Compound, Space group, System, Functional, Remark, A(⁹¹Zr) principal value (smallest in magnitude) [MHz], Intermediate-magnitude principal value of the ⁹¹Zr hyperfine tensor [MHz], Largest-magnitude principal value of the ⁹¹Zr hyperfine tensor [MHz]
monoclinic ZrO2, "P21/c, #14", "oxygen-site nitrogen next to oxygen-site chlorine, charge +1, spin 1/2, on the O site with 3 Zr at a mean 2.09 Å and the O site with 3 Zr at a mean 2.09 Å, about C1 symmetry, nucleus: Zr with 5 O at 2.04 to 2.24 Å, 1 N at 2.16 Å and 1 Cl at 2.63 Å, 2.16 Å from the atom with the most spin", HSE06 hybrid DFT, this charge is never the stable one; the isotropic part is numerically unsure by about 3 MHz; the isotropic part lacks core polarization, 12.4, 14.2, 15.2
zircon-type ZrSiO4, -, "hydrogen at an interstitial site, charge 0, spin 1/2, about C1 symmetry, nucleus: Zr with 8 O at 2.16 to 2.34 Å and 1 H at 2.53 Å, with the most spin", HSE06 hybrid DFT, "hardly checked against measurements for such a metal; this charge is never the stable one; much of the isotropic part may be the PAW potential's error; the isotropic part is numerically unsure by about 3 MHz; the orbital term is left out, and may be large; the isotropic part lacks core polarization", 128, 139, 214
Hf1 O4 Zr1, "Pc, #7", "hafnium-site silver, polar orthorhombic phase, Hf and Zr in alternate (001) planes, charge -2, spin 1/2, about C1 symmetry, nucleus: Zr with 7 O at 2.05 to 2.24 Å, 3.44 Å from the atom with the most spin", HSE06 hybrid DFT, hardly checked against measurements for such a metal; the isotropic part is numerically unsure by about 3 MHz; the isotropic part lacks core polarization, 2.09, 2.76, 3.07